Simulation summary

ScAuSn(110) (F-43m) deposited on CdTe(110) (F-43m); r²SCAN+rVV10; work of interfacial separation 1.51 J m-2; smallest cross-interface atomic separation 2.75 Å; interfacial dipole 0.15 eV